DFT results

At the MACE-MPA-0 (machine-learned potential) level, Ru substituting for Nb in layered LiNbO<sub>2</sub> (1 of 8 replaced) shows a substitution energy of 3.76 eV.